Calculated properties

When the (101) facet of Bi2O2S (#139) (film 7.4 angstroms in thickness) is calculated with HSE06@PBE, the electron affinity is 2.71 eV.
We ran r2SCAN+rVV10 on the (100) facet of Mg5S4Te (#119) (film 4.1 angstroms in thickness) and found that its electron affinity is 2.97 eV.
When the (0001) surface of β-Si3N4 (P63/m) (7.3 Å film) is calculated with LAK, the electron affinity is 3.60 eV. When Si3N4 (amorphous) is measured, the electron affinity is 2.1 eV.
We ran PBE0@PBE on a two-dimensional crystal of monoclinic As2Se3 (3-layer) and found that its electron affinity is 3.28 eV.
We ran LDA on a sheet of Sn2SbS2I3 (Cmc21) (2 layers) and found that its electron affinity is 4.48 eV.
We ran r2SCAN on the (11-20) facet of MgCd2Te3 (#156) (film 9.3 angstroms in thickness) and found that its electron affinity is 3.61 eV.
When a thin film exposing the (001) face of MgTe (~12 Å thick) is calculated with HSE06@PBE, the electron affinity is 4.08 eV.
We ran PBE on the (001) facet of anatase HfO2 (#141) (film 5.3 angstroms in thickness) and found that its electron affinity is 2.05 eV. Experiment gives HfO2 (phase not stated) an electron affinity of 2.5 eV.
We ran LDA on the (11-20) facet of LiZnSb (#186) (film 6.5 angstroms in thickness) and found that its electron affinity is 4.35 eV.
When the (010) facet of Mg2SnS3 (#71) (film 13.7 angstroms in thickness) is calculated with HSE06, the electron affinity is 3.01 eV.
When a two-dimensional crystal of ZrSnS4 (#10) (4-layer) is calculated with HSE06, the electron affinity is 6.21 eV.
When the (11-20) surface of In2Ga2AlP5 (R3m) (7.9 Å film) is calculated with PBEsol, the electron affinity is 4.16 eV.